Crystal	Space group	System	Method	Remark	Result	expt.
vacancy-ordered double perovskite cesium hafnium iodide	-	-	optB88-vdW	-	G_VRH 7.05 GPa; Young's modulus (Voigt–Reuss–Hill average) 18.00 GPa; stiffness matrix element C11 19.32 GPa; stiffness matrix element C12 10.52 GPa; stiffness matrix element C44 9.67 GPa	-
AlHf3B8	P6/mmm	-	DFT-PBEsol	-	density of states within about 0.4 eV of the Fermi energy 0.140 states/eV per atom; G_VRH 213.0 GPa; Young's modulus (Voigt–Reuss–Hill average) 497.3 GPa; stiffness matrix element C11 575.0 GPa; stiffness matrix element C12 105.2 GPa; stiffness matrix element C13 116.7 GPa	-
zinc-blende gallium arsenide	-	biaxially strained by -4.5% in the (111) plane	DFT-PBE	doubtful: the gap is so narrow that the bands may be inverted	hole effective mass mh* harmonically averaged over directions 0.063 m_e	unstrained GaAs (F-43m): hole mass 0.48 m_e
L12 TiIr3	Pm-3m	-	DFT-PBEsol	-	density of states within about 0.2 eV of the Fermi energy 0.679 states/eV per atom; average vF 4.857 10⁵ m/s; G_VRH 187.7 GPa; Young's modulus (Voigt–Reuss–Hill average) 472.8 GPa; stiffness matrix element C11 486.9 GPa; stiffness matrix element C12 248.8 GPa	-
rock-salt lead telluride	-	+2.25% (001) biaxial strain, out-of-plane dimension fixed	PBE0	-	calculated smallest direct gap 1.682 eV	unstrained PbTe (rocksalt, Fm-3m): smallest direct gap 0.32 eV (300 K)
KInTe2	I4/mcm	-	DFT-PBEsol	-	me* 0.26 m_e	-
zinc-blende SiGe	F-43m	under 2 GPa pressure	DFT-PBEsol	doubtful	isotropic average of the lattice thermal conductivity tensor at 300 K in the absence of isotopic disorder 140.4 W m-1 K-1	-
AuCd	P63/mmc	-	DFT-PBEsol	-	nearest-neighbor distance averaged over all atoms 2.766 angstrom; a-axis length 4.286 angstrom; lattice constant c 5.421 angstrom; average distance from the Cd site to its 6 nearest neighbors 2.821 angstrom	-
In3Lu	Pm-3m	-	DFT-PBE	doubtful	average vF 7.235 10⁵ m/s	-
β-cristobalite silica	I-42d	under 4 GPa pressure	DFT (LDA)	doubtful	hole effective mass mh* harmonically averaged over directions 5.527 m_e	-
PtRe	Pmma	-	DFT-PBE	-	compression modulus 316 GPa	-
CuTlSe2	I-42d	-	DFT (LDA)	-	calculated bandgap energy 0.00 eV	-